With r²SCAN, we obtain for trigonal Ti-Ru-Ga compound Ti$_2$Ru$_3$Ga (space group P-3m1) a unit-cell edge length a of 4.307 angstrom and a lattice constant c of 10.50 angstrom.

Calculations on ZrSn4S6Se4 (space group P3m1) with r2SCAN+D3(BJ) yield a unit-cell edge length a of 3.723 angstrom and a lattice constant c of 30.20 angstrom.

Calculations on tetragonal iron aluminum germanide (FeAlGe) (space group P4$_2$/mmc) with r²SCAN yield a unit-cell edge length a of 4.017 angstrom and a lattice constant c of 5.361 angstrom.

With r²SCAN, we obtain for BaVNiAs2 (space group I-4m2) a unit-cell edge length a of 4.014 angstrom and a lattice constant c of 13.18 angstrom.

Calculations on Ru replacing Li in rhombohedral lithium lanthanum iron oxide (LiLa$_2$FeO$_6$) (space group R-3) (1/4 substitution) with r²SCAN (remark: not the ground state; doubtful) yield a unit-cell edge length a of 5.535 angstrom, a lattice constant c of 13.20 angstrom, an average bond length at the dopant site (6 nearest neighbors) of 1.937 angstrom and a volume change per atom of 4.144 %.

With HSE06, we obtain for Ga replacing In in monoclinic barium indium oxide (space group C2/m) (1/8 substitution) a unit-cell edge length a of 11.74 angstrom, a b-axis lattice constant of 4.287 angstrom, a lattice constant c of 6.345 angstrom, an average bond length at the dopant site (5 nearest neighbors) of 1.988 angstrom and a volume change per atom of -1.636 %.

With r²SCAN, we obtain for Sn substituting for Ga (next to 6 Ga and 6 Ti) in Ti3TaGa2N2 (space group P3m1) (1 in 8) a unit-cell edge length a of 3.007 angstrom, a lattice constant c of 13.53 angstrom, an average bond length at the dopant site (12 nearest neighbors) of 2.916 angstrom and a volume change per atom of 1.172 %.

With r²SCAN, we obtain for rhombohedral Mg-Zn compound Mg$_5$Zn (space group R32) a unit-cell edge length a of 5.347 angstrom and a lattice constant c of 15.11 angstrom.

Calculations on Ag substituting for Cu in BaCu2O2 (space group I41/amd) (1 in 12) with r²SCAN yield a unit-cell edge length a of 5.742 angstrom, a lattice constant c of 10.10 angstrom, an average bond length at the dopant site (2 nearest neighbors) of 2.084 angstrom and a volume change per atom of 1.088 %.

Calculations on Lu substituting for Sc (site 2 of 2) in Sc8GeAs5 (space group I-4) (1 in 16) with r²SCAN yield a unit-cell edge length a of 8.201 angstrom, a lattice constant c of 8.180 angstrom, an average bond length at the dopant site (9 nearest neighbors) of 2.972 angstrom and a volume change per atom of 0.784 %.

Calculations on monoclinic Mg-Zr-Ir compound Mg$_2$ZrIr$_3$ (space group P2/m) with r²SCAN yield a unit-cell edge length a of 4.482 angstrom, a b-axis lattice constant of 6.285 angstrom and a lattice constant c of 7.066 angstrom.

With r²SCAN, we obtain for trigonal Sn$_7$Ge$_6$Si$_3$ (space group P3m1) a unit-cell edge length a of 4.244 angstrom and a lattice constant c of 28.12 angstrom.

Calculations on Te replacing Sb in tetragonal magnesium titanium nickel antimonide (MgTiNi$_2$Sb$_2$) (space group I-42d) (6.25% Te substitution) with r²SCAN yield a unit-cell edge length a of 5.956 angstrom, a lattice constant c of 11.93 angstrom, an average bond length at the dopant site (10 nearest neighbors) of 2.838 angstrom and a volume change per atom of 0.125 %.

Calculations on Ag6InSn (space group P-6m2) with r²SCAN yield a unit-cell edge length a of 5.988 angstrom and a lattice constant c of 4.791 angstrom.

Calculations on hexagonal yttrium iridium silicide (Y$_4$IrSi$_7$) (space group P-6m2) (mid pair) with r²SCAN yield a unit-cell edge length a of 8.105 angstrom, a lattice constant c of 8.073 angstrom and a shortest Ir···Ir pair distance d$_{min}$ of 4.037 angstrom.

With r²SCAN, we obtain for Pt replacing Rh in tetragonal rhodium palladium antimonide (Rh$_2$PdSb) (space group I4/mmm) (1/16 substitution) a unit-cell edge length a of 4.159 angstrom, a lattice constant c of 7.165 angstrom, an average bond length at the dopant site (12 nearest neighbors) of 2.825 angstrom and a volume change per atom of 0.393 %.